* freestanding (111)-oriented HfO<sub>2</sub> thin film 3 cation layers thick, cut from the ferroelectric orthorhombic Pca2_1 phase, polar axis [001], positive face: F⁻ added, negative face: O → F, 1 each per 45 Å²: r²SCAN+rVV10 (remark: not checked against measurements) change from the bulk in the spacing between cation layers 1 and 2 (counted from the polarization's positive face) 0.3 %, change from the bulk in the spacing between cation layers 2 and 3 (counted from the polarization's positive face) -0.4 %
* freestanding (101)-oriented ZrO<sub>2</sub> thin film 8 cation layers thick, cut from the ferroelectric orthorhombic Pca2_1 phase, polar axis [001], positive face: F⁻ added, negative face: O → F, 2 each per 37 Å²: r²SCAN+rVV10 (remark: not checked against measurements) change from the bulk in the spacing between cation layers 1 and 2 (counted from the polarization's positive face) -8.6 %, change from the bulk in the spacing between cation layers 2 and 3 (counted from the polarization's positive face) 4.5 %, change from the bulk in the spacing between cation layers 3 and 4 (counted from the polarization's positive face) -6.1 %, change from the bulk in the spacing between cation layers 4 and 5 (counted from the polarization's positive face) 2.0 %, change from the bulk in the spacing between cation layers 5 and 6 (counted from the polarization's positive face) -6.8 %, change from the bulk in the spacing between cation layers 6 and 7 (counted from the polarization's positive face) 4.5 %
* a free-standing (111) film of 2 cation layers cut from polar orthorhombic (Pca21) Hf0.5Zr0.5O2, polar axis c, Hf and Zr in alternate planes, 1×2 cell, with 1 × (O²⁻ added on the positive face and O²⁻ taken off on the negative face) per 91 Å² cell: r²SCAN+rVV10 (remark: not checked against measurements; it may have no barrier to the lower form; only metastable) change from the bulk in the spacing between cation layers 1 and 2 (counted from the polarization's positive face) 0.3 %
* substrate-free TiO<sub>2</sub> film (tetragonal rutile, P42/mnm) with (110) orientation and 2 layers of cations, bare surfaces: r²SCAN+rVV10 (remark: this method missed its lab check) change from the bulk in the spacing between cation layers 1 and 2 (counted from the surface, mean of both faces) 1.2 %